crystal; symmetry; theory; result
Y7Ir2S2; Imm2; r2SCAN meta-GGA; "interband contribution to ε_2 at 0.5 eV 45; interband contribution to ε_2 at 0.75 eV 37; interband contribution to ε_2 at 1 eV 35; interband contribution to ε_2 at 1.25 eV 24; interband contribution to ε_2 at 1.5 eV 19; interband contribution to ε_2 at 2 eV 12"
HoMn2Si2; I4/mmm; r2SCAN meta-GGA; "interband contribution to ε_2 at 3 eV 13; interband contribution to ε_2 at 5 eV 8.0"
YbFe2P2; I4/mmm; r2SCAN meta-GGA; "interband contribution to ε_2 at 0.5 eV 48; interband contribution to ε_2 at 0.75 eV 31; interband contribution to ε_2 at 1 eV 24; interband contribution to ε_2 at 1.25 eV 22; interband contribution to ε_2 at 1.5 eV 17; interband contribution to ε_2 at 2 eV 15"
CaPdSn2; P2_1/m; r2SCAN meta-GGA; "interband contribution to ε_2 at 3 eV 11; interband contribution to ε_2 at 5 eV 6.1"
ScMoB2; Pmc2_1; r2SCAN meta-GGA; "interband contribution to ε_2 at 0.5 eV 15; interband contribution to ε_2 at 0.75 eV 11; interband contribution to ε_2 at 1 eV 7.9; interband contribution to ε_2 at 1.25 eV 11; interband contribution to ε_2 at 1.5 eV 16; interband contribution to ε_2 at 2 eV 17"
Ag3Zn2Al; Cmmm; r2SCAN meta-GGA; "interband contribution to ε_2 at 0.5 eV 74; interband contribution to ε_2 at 0.75 eV 17; interband contribution to ε_2 at 1 eV 6.0; interband contribution to ε_2 at 1.25 eV 4.3; interband contribution to ε_2 at 1.5 eV 8.9; interband contribution to ε_2 at 2 eV 19"
Ti5Ir6Cu; Immm; r2SCAN meta-GGA; "interband contribution to ε_2 at 0.5 eV 27; interband contribution to ε_2 at 0.75 eV 17; interband contribution to ε_2 at 1 eV 21; interband contribution to ε_2 at 1.25 eV 25; interband contribution to ε_2 at 1.5 eV 28; interband contribution to ε_2 at 2 eV 30"
CdBi2; Pnnm; r2SCAN+rVV10; "interband contribution to ε_2 at 0.5 eV 39; interband contribution to ε_2 at 0.75 eV 44; interband contribution to ε_2 at 1 eV 41; interband contribution to ε_2 at 1.25 eV 27; interband contribution to ε_2 at 1.5 eV 25; interband contribution to ε_2 at 2 eV 21"
Sb2As; C2/m; r2SCAN+rVV10; "interband contribution to ε_2 at 3 eV 7.0; interband contribution to ε_2 at 5 eV 2.0"
Mg2RhIrSn4; Amm2; r2SCAN meta-GGA; "interband contribution to ε_2 at 0.5 eV 31; interband contribution to ε_2 at 0.75 eV 24; interband contribution to ε_2 at 1 eV 16; interband contribution to ε_2 at 1.25 eV 18; interband contribution to ε_2 at 1.5 eV 22; interband contribution to ε_2 at 2 eV 23"
Ag14InBi; P4/mmm; r2SCAN meta-GGA; "interband contribution to ε_2 at 0.5 eV 118; interband contribution to ε_2 at 0.75 eV 50; interband contribution to ε_2 at 1 eV 33; interband contribution to ε_2 at 1.25 eV 22; interband contribution to ε_2 at 1.5 eV 18; interband contribution to ε_2 at 2 eV 9.8"
La3YIr8; R3m; r2SCAN meta-GGA; "interband contribution to ε_2 at 3 eV 16; interband contribution to ε_2 at 5 eV 9.2"
CaMgAu6; Pmm2; r2SCAN meta-GGA; "interband contribution to ε_2 at 0.5 eV 95; interband contribution to ε_2 at 0.75 eV 63; interband contribution to ε_2 at 1 eV 39; interband contribution to ε_2 at 1.25 eV 26; interband contribution to ε_2 at 1.5 eV 19; interband contribution to ε_2 at 2 eV 8.7"
Ba2Ag2Sn; C2/c; r2SCAN meta-GGA; "interband contribution to ε_2 at 0.5 eV 41; interband contribution to ε_2 at 0.75 eV 37; interband contribution to ε_2 at 1 eV 29; interband contribution to ε_2 at 1.25 eV 27; interband contribution to ε_2 at 1.5 eV 24; interband contribution to ε_2 at 2 eV 16"
NiIr3; P-6m2; r2SCAN meta-GGA; "interband contribution to ε_2 at 0.5 eV 215; interband contribution to ε_2 at 0.75 eV 122; interband contribution to ε_2 at 1 eV 71; interband contribution to ε_2 at 1.25 eV 44; interband contribution to ε_2 at 1.5 eV 36; interband contribution to ε_2 at 2 eV 32"
Ni4Cu5; I4/mmm; r2SCAN meta-GGA; "interband contribution to ε_2 at 0.5 eV 53; interband contribution to ε_2 at 0.75 eV 30; interband contribution to ε_2 at 1 eV 30; interband contribution to ε_2 at 1.25 eV 32; interband contribution to ε_2 at 1.5 eV 24; interband contribution to ε_2 at 2 eV 16"
LaYIr2Ga2; P-3m1; r2SCAN meta-GGA; "interband contribution to ε_2 at 3 eV 13; interband contribution to ε_2 at 5 eV 5.8"
La3Ni8In; R3m; r2SCAN meta-GGA; "interband contribution to ε_2 at 3 eV 17; interband contribution to ε_2 at 5 eV 9.7"
La4RuBi2; I4/mmm; r2SCAN+rVV10; "interband contribution to ε_2 at 3 eV 13; interband contribution to ε_2 at 5 eV 8.5"
NbCoAl2; P4/mmm; r2SCAN meta-GGA; "interband contribution to ε_2 at 3 eV 17; interband contribution to ε_2 at 5 eV 8.2"
Sr2AgIn3Al4; P-4m2; r2SCAN meta-GGA; "interband contribution to ε_2 at 0.5 eV 28; interband contribution to ε_2 at 0.75 eV 31; interband contribution to ε_2 at 1 eV 18; interband contribution to ε_2 at 1.25 eV 24; interband contribution to ε_2 at 1.5 eV 24; interband contribution to ε_2 at 2 eV 28"
Fe2Ir; Cmcm; r2SCAN meta-GGA; "interband contribution to ε_2 at 3 eV 20; interband contribution to ε_2 at 5 eV 9.0"
YInTe2; R-3m; r2SCAN+rVV10; "interband contribution to ε_2 at 0.5 eV 0.00; interband contribution to ε_2 at 0.75 eV 0.00; interband contribution to ε_2 at 1 eV 0.00; interband contribution to ε_2 at 1.25 eV 0.07; interband contribution to ε_2 at 1.5 eV 0.26; interband contribution to ε_2 at 2 eV 2.7"
Sr2Pt3AuSn4; P-4m2; r2SCAN meta-GGA; "interband contribution to ε_2 at 0.5 eV 57; interband contribution to ε_2 at 0.75 eV 47; interband contribution to ε_2 at 1 eV 32; interband contribution to ε_2 at 1.25 eV 23; interband contribution to ε_2 at 1.5 eV 20; interband contribution to ε_2 at 2 eV 15"